At the PET-MAD-S 1.6 (machine-learned potential) level, Ag1 Al1 (No. 187) ((1+1) SL) shows a Voigt–Reuss–Hill shear modulus of 29.31 GPa, an E_Hill of 79.48 GPa, a Poisson's ratio (Hill) of 0.356, a polycrystalline longitudinal elastic wave velocity vl of 4.398 km s⁻¹, a polycrystalline shear wave velocity of 2.082 km s⁻¹ and a Debye temperature from elastic constants of 273.6 K.
According to HSE06, wurtzite MgO (P63mc) has a Voigt–Reuss–Hill shear modulus of 50.05 GPa, an E_Hill of 132.2 GPa, an elastic stiffness coefficient c11 of 206.0 GPa, an elastic stiffness coefficient c12 of 103.9 GPa, an elastic stiffness coefficient c13 of 97.13 GPa and an elastic stiffness coefficient c33 of 131.3 GPa. As measured, MgO (NaCl type, Fm-3m) has a Young's modulus of 310 GPa (polycrystal). As measured, MgO (periclase, Fm-3m) has a shear modulus of 130.3 GPa (298 K).